DFT results

## 4H-silicon carbide, Si-site Pt (Pt_Si), at the h site of Si, total magnetic moment 2 μ_B for q = 0 and 3 μ_B for q = -1
DD-r2SCAN results
remark: the spin is unsure; such barriers missed their lab check, and real ones can be far lower
classical electron capture barrier at charge 0 from the configuration coordinate diagram: 1.42 eV
non-radiative electron-capture barrier by Marcus theory, starting from charge state 0: 1.65 eV
Marcus activation energy for hole capture by the defect in charge state -1: 1.93 eV

## zinc oxide (ZnO), vacancy–H defect pair (Va_O–Hᵢ), N↑ − N↓ equivalent to 0 μB at q = +3 and 1 μB at q = +2, higher-lying local minimum at q = +3
DD-r2SCAN results
remark: one charge is never the lowest (negative U); the pair isn't bound at some charges; one vibration describes it poorly; from an extrapolated curve; such barriers missed their lab check, and real ones can be far lower
classical electron capture barrier at charge +3 from the configuration coordinate diagram: 0.09 eV
non-radiative electron-capture barrier by Marcus theory, starting from charge state +3: 0.04 eV
Marcus activation energy for hole capture by the defect in charge state +2: 0.06 eV

## monoclinic hafnium oxide, Hf-site Os (Os_Hf), μ_tot(q = +1) = 3 μB, μ_tot(q = 0) = 2 μB
DD-r2SCAN results
remark: from an extrapolated curve; such barriers missed their lab check, and real ones can be far lower
classical electron capture barrier at charge +1 from the configuration coordinate diagram: 2.14 eV

## beta-gallium oxide, N interstitial (Nᵢ), N↑ − N↓ equivalent to 1 μB at q = +2 and 2 μB at q = +1, higher-lying local minimum at q = +2
HSE06 hybrid DFT results
remark: such barriers missed their lab check, and real ones can be far lower
classical electron capture barrier at charge +2 from the configuration coordinate diagram: 0.28 eV
non-radiative electron-capture barrier by Marcus theory, starting from charge state +2: 0.18 eV

## β-silicon nitride, Au interstitial (Auᵢ), μ_tot(q = +1) = 0 μB, μ_tot(q = 0) = 1 μB
HSE06 hybrid DFT results
remark: such barriers missed their lab check, and real ones can be far lower
classical electron capture barrier at charge +1 from the configuration coordinate diagram: 0.58 eV
non-radiative electron-capture barrier by Marcus theory, starting from charge state +1: 0.59 eV
classical thermal barrier for hole capture from the 1D configuration-coordinate model, starting charge state 0: 2.04 eV
Marcus activation energy for hole capture by the defect in charge state 0: 1.41 eV

## aluminum nitride (AlN), N-site C (C_N), μ_tot(q = +3) = 0 μB, μ_tot(q = +2) = 1 μB
DD-r2SCAN results
remark: one charge is never the lowest (negative U); a lower electronic state was found; the spin is unsure; such barriers missed their lab check, and real ones can be far lower
classical thermal barrier for hole capture from the 1D configuration-coordinate model, starting charge state +2: 0.07 eV
Marcus activation energy for hole capture by the defect in charge state +2: 0.06 eV

## α-quartz SiO2 (space group P3221), B on Si's site next to interstitial H, net spin 1 μB at charge +1 and 0 μB at charge 0
DD-r2SCAN results
remark: one vibration describes it poorly; the carrier changes its orbital on the way; from an extrapolated curve; such barriers missed their lab check, and real ones can be far lower
classical thermal barrier for hole capture from the 1D configuration-coordinate model, starting charge state 0: 0.00 eV

## IGZO (InGaZnO₄) (space group P2/m), Ga-site Cr (Cr_Ga), ordered cations, spin moment of 1 μB in the +2 charge state and 2 μB in the +1 charge state
DD-r2SCAN results
remark: such barriers missed their lab check, and real ones can be far lower
classical electron capture barrier at charge +2 from the configuration coordinate diagram: 1.10 eV
non-radiative electron-capture barrier by Marcus theory, starting from charge state +2: 1.22 eV
classical thermal barrier for hole capture from the 1D configuration-coordinate model, starting charge state +1: 0.05 eV
Marcus activation energy for hole capture by the defect in charge state +1: 0.05 eV

## alpha-Al2O3 (space group R-3c), Cr on Al's site, net spin 3 μB at charge 0 and 4 μB at charge -1
DD-r2SCAN results
remark: from an extrapolated curve; such barriers missed their lab check, and real ones can be far lower
classical electron capture barrier at charge 0 from the configuration coordinate diagram: 0.36 eV

## gallium phosphide (GaP), Ga-site Au (Au_Ga), μ_tot(q = 0) = 2 μB, μ_tot(q = -1) = 1 μB
HSE06 hybrid DFT results
remark: the spin is unsure; from an extrapolated curve; such barriers missed their lab check, and real ones can be far lower
classical thermal barrier for hole capture from the 1D configuration-coordinate model, starting charge state -1: 0.32 eV

## diamond (carbon), single vacancy (Va_C), μ_tot(q = -1) = 3 μB, μ_tot(q = -2) = 2 μB
DD-r2SCAN results
remark: from an extrapolated curve; such barriers missed their lab check, and real ones can be far lower
classical electron capture barrier at charge -1 from the configuration coordinate diagram: 0.58 eV

## gallium nitride (GaN), Ga-site Na (Na_Ga), μ_tot(q = -1) = 1 μB, μ_tot(q = -2) = 0 μB
HISS results
remark: such barriers missed their lab check, and real ones can be far lower
classical electron capture barrier at charge -1 from the configuration coordinate diagram: 0.89 eV
non-radiative electron-capture barrier by Marcus theory, starting from charge state -1: 1.00 eV
Marcus activation energy for hole capture by the defect in charge state -2: 0.31 eV

## germanium (Ge), substitutional Ag dopant (Ag_Ge), μ_tot(q = -1) = 2 μB, μ_tot(q = -2) = 1 μB
r2SCAN meta-GGA results
remark: the spin is unsure; the carrier changes its orbital on the way; such barriers missed their lab check, and real ones can be far lower
classical electron capture barrier at charge -1 from the configuration coordinate diagram: 0.01 eV
non-radiative electron-capture barrier by Marcus theory, starting from charge state -1: 0.01 eV
Marcus activation energy for hole capture by the defect in charge state -2: 0.78 eV

## monoclinic zirconia, O-site S (S_O), O sublattice position coordinated by 3 Zr atoms, mean separation 2.09 Å, total spin magnetization 0 μB (charge state +4), 1 μB (charge state +3)
r2SCAN meta-GGA results
remark: it has rearranged away from the named sites; one charge is never the lowest (negative U); one vibration describes it poorly; the host also self-traps holes; such barriers missed their lab check, and real ones can be far lower
classical thermal barrier for hole capture from the 1D configuration-coordinate model, starting charge state +3: 0.20 eV
Marcus activation energy for hole capture by the defect in charge state +3: 0.05 eV

## ordered Hf₀.₅Zr₀.₅O₂ (space group Pc), vacant Zr site (Va_Zr), N↑ − N↓ equivalent to 1 μB at q = -3 and 0 μB at q = -4, higher-lying local minimum at q = -4
r2SCAN meta-GGA results
remark: one charge is never the lowest (negative U); such barriers missed their lab check, and real ones can be far lower
classical electron capture barrier at charge -3 from the configuration coordinate diagram: 0.56 eV
non-radiative electron-capture barrier by Marcus theory, starting from charge state -3: 1.03 eV

## silicon (Si), vacancy–O defect pair (Va_Si–Oᵢ), μ_tot(q = +1) = 1 μB, μ_tot(q = 0) = 0 μB
r2SCAN meta-GGA results
remark: a lower electronic state was found; one charge would lose its carrier to a band; such barriers missed their lab check, and real ones can be far lower
classical thermal barrier for hole capture from the 1D configuration-coordinate model, starting charge state 0: 0.14 eV

## zincblende Si₀.₅Ge₀.₅, vanadium interstitial, ordered alloy, total magnetic moment 4 μB for q = +1 and 3 μB for q = 0, metastable configuration for q = 0
DD-r2SCAN results
remark: a lower electronic state was found; from an extrapolated curve; such barriers missed their lab check, and real ones can be far lower
classical electron capture barrier at charge +1 from the configuration coordinate diagram: 0.00 eV
non-radiative electron-capture barrier by Marcus theory, starting from charge state +1: 0.00 eV

## hafnon (hafnium silicate), vacant O site (Va_O), μ_tot(q = -1) = 1 μB, μ_tot(q = -2) = 0 μB
DD-r2SCAN results
remark: one charge is never the lowest (negative U); the spin is unsure; a lower electronic state was found; such barriers missed their lab check, and real ones can be far lower
classical electron capture barrier at charge -1 from the configuration coordinate diagram: 0.03 eV
non-radiative electron-capture barrier by Marcus theory, starting from charge state -1: 0.03 eV

## bixbyite indium oxide (space group Ia3̄), In-site Ni (Ni_In), In sublattice position coordinated by 6 O atoms, mean separation 2.18 Å, total spin magnetization 1 μB (charge state 0), 2 μB (charge state -1)
HISS results
remark: the host also self-traps holes; from an extrapolated curve; such barriers missed their lab check, and real ones can be far lower
classical thermal barrier for hole capture from the 1D configuration-coordinate model, starting charge state -1: 0.09 eV